Within GGA-PBEsol, trigonal ordered Cd₀.₂₅Zn₀.₇₅O [P3m1] is found to have a calculated density of 6.018 g cm⁻³, a ⟨dNN⟩ of 1.988 Å, a length of lattice vector a of 3.299 Å, a lattice parameter c of 10.91 Å and a mean Cd-site bond distance (CN = 4) of 2.163 Å.